crystal; symmetry; system; theory; remark; result
TiN(111) surface with 1 ML of NH at the lattice positions of the next N layer; -; reaction N-H* + SiMe3(NMe2) → N-SiMe3* + HNMe2 (SiMe3(NMe2) = (dimethylamino)trimethylsilane), supercell area of 0.93 nm²; r²SCAN+rVV10; -; length of the new Si-N bond in the product 1.74 Å
self-trapped-hole peroxide state (q = +2) in amorphous InGaZnO4 quenched at 3 K/ps; -; on atoms within a few Å of an O site at the top of the valence band, originally bonded to Zn at 1.89 Å, Zn at 1.94 Å, Zn at 1.99 Å, Zn at 2.10 Å, Fermi level at the conduction band minimum, against the perfect film; DFT-HSE06; "a learned potential made the glass; not checked against measurements, and a related check on crystals missed; one site in one model"; E_form, charge state +2 2.89 eV
gas-phase dissociation Si(NsBu2) → Si + NsBu2; -; -; PBE0-D3(BJ)//ωB97X-D3(BJ); not checked against measurements; 0 K bond dissociation energy 3.76 eV
In-Zn-O in the amorphous phase (In:Zn at. ratio 1:3); -; "Zn atom (bonded to 4 O; 3.50 Å from the defect) at an O vacancy (charge 0; the missing O was bonded to 2 In and 2 Zn; nearest metals Zn at 1.6 Å, Zn at 1.8 Å, In at 1.9 Å, In at 2.8 Å and Zn at 2.9 Å)"; HSE06 on r²SCAN geometries; "such values missed their lab check; a learned potential made the glass"; electric quadrupole interaction constant C_Q(⁶⁷Zn) 23.0 MHz
a 2-atom Al cluster on Ru(0001), with a quarter layer of O in hcp hollows (2×2); -; lowest form found, unreacted with the surface; DFT-PBEsol; "the same calculation in r2SCAN+rVV10 missed its lab check; rests on an intact structure that is metastable against reacting with the surface"; "energy gain per atom on clustering of isolated adatoms (positive if clustering is favourable) 0.03 eV; single-atom removal energy, referenced to an isolated adatom on the surface 0.07 eV; energy per atom relative to the bulk metal -0.33 eV; average energy per atom needed to remove all atoms of the cluster from the surface to vacuum as free atoms 4.14 eV"
a single W adatom on Cu(100) under 1.5% of biaxial compression; -; -; r²SCAN+rVV10; functionals disagree on its spin; "nearest Cu neighbor distance in the transition-state geometry of the most favorable hop 2.41 Å; adatom z coordinate at the saddle point of the easiest hop, with the clean surface's topmost atom at z = 0 1.92 Å; q_Bader at the saddle point of the easiest hop 0.23 e; unsigned Hirshfeld spin moment of the adatom in the transition state for the easiest hop 3.85 μB"
elementary step Al(CH3CH(CH2)CH3)3F* → Al(CH3CH(CH2)CH3)2F* + CH3CH(CH2)CH3* over the Al–Rh-terminated (110) surface of RhAl; -; -; optB88-vdW//rev-vdW-DF2; this method puts whole depositions too far uphill; reaction energy with each species adsorbed separately -0.55 eV
gaseous Si(iBu)Cl3⁻; -; doublet, anion of: trichloro(isobutyl)silane; ωB97X-D3(BJ); -; "Hirshfeld charge of the silicon atom 0.17 e; Hirshfeld charge on the isobutyl ligand -0.24 e; min. signed Hirshfeld charge on one Cl atom -0.34 e; most positive chlorine Hirshfeld atomic charge -0.24 e; unpaired spin population on silicon from Hirshfeld analysis 0.54; Hirshfeld spin population on the isobutyl ligand 0.06"
polar orthorhombic (Pca21) Hf0.5Zr0.5O2 with Lu on 6.25% of the cation sites and compensating vacancies on 1.56% of the O sites; -; (111) film at -2% biaxial strain, one quasi-random Hf15Zr15Lu2O63 cell, single domain, axis 1 the long one and 3 along the polarization as counted from fluorite; DFT-r2SCAN; not checked against measurements; "C44 87 GPa; C55 86 GPa; C66 123 GPa"
perovskite SrTiO3 with 1 W for Ti and 1 Sr vacancy in 8 formula units; -; lowest arrangement found, stress-free, space group R3, pseudocubic axes a ≤ b ≤ c, single domain at 0 K and fixed strain; r²SCAN+rVV10 with PBEsol's Born charges and ε∞; "this method missed its lab check; the cell is polar, so this may be a frozen ferroelectric's response; omits the quantum motion that keeps real SrTiO3 non-polar"; "isotropic average of the static dielectric tensor 122; ε_s along a 122; static relative permittivity along the b axis 122; static dielectric constant along c 122"
SiO2/Si(001) (model 2); -; "Si atom (bonded to 1 H at 1.50 Å, 2 O at 1.64 Å and 1 Si at 2.28 Å; bonded to the added H; 0.4 Å into the amorphous SiO2 from the interface) at interstitial H (charge 0; spin moment 1 μB; 0.1 Å into the Si from the interface) in a stack"; PBEsol ΔSCF on HSE06 geometries; "atoms' shifts narrowly missed their lab check; one small model of the interface; the frozen core made Si's shifts 12% too large in test molecules; includes this model's interface dipole"; "ΔE_init(Si 2p) relative to the mean binding energy inside the defect-free Si 0.76 eV; final-state relaxation part of the Si 2p chemical shift vs. the average line inside defect-free silicon 0.90 eV"
Ca-Si co-doped wurtzite Al0.75Sc0.25N with 2.08% Ca and 2.08% Si on the cation sites; -; cell and ions relaxed to zero stress, one Al34Sc12SiCaN48 SQS cell, single ferroelectric domain; DFT-PBEsol; not checked against measurements; "stress-form piezoelectric constant (e33) 2.26 C/m²; stress-form piezoelectric constant (e31) -0.71 C/m²; stress-form piezoelectric constant (e15) -0.31 C/m²; effective piezoelectric stress coefficient e31,f of a clamped film -1.96 C/m²"
the Σ35 (513)[11-2] symmetric tilt grain boundary in CsCl-type NiAl; -; -; PBEsol + Landauer transport; the same calculation in r2SCAN missed its lab check on pure metals' clean boundaries; "AR 0.715 fΩ m²; mean electron reflectivity 42.5 %; area-normalised Landauer conductance, G/A 0.5948 ×10¹⁵ S/m²"
gas-phase DEA reaction SnH(CF3) + e⁻ → Sn(CF3) + H⁻; -; -; r²SCAN-D4//ωB97X-D3(BJ); not checked against measurements; E_th (thermochemical, 0 K) 1.85 eV
wurtzite aluminum nitride; P6_3mc, no. 186; V_Al–V_N, +3 charge state, S = 3/2, symmetry close to Cs; DD-PBE0 on HSE06 geometries; "a state with opposed spins is lower; the ground state is unsure"; "total spin population on the Al atoms 0.04 electrons; total spin population on the N atoms 2.96 electrons"
polar Pca2₁ phase of Hf0.5Zr0.5O2 with 3.12 cat.% Ca and compensating vacancies on 1.56% of O sites; -; in-plane lattice fixed to the polar phase's (001) plane at -3% biaxial strain, most stable orientation of this phase, one Zr16Hf15CaO63 special quasirandom structure; HSE06 on r²SCAN+rVV10 geometries; not checked against measurements; calculated band gap E_g (counting any defect levels) 5.2 eV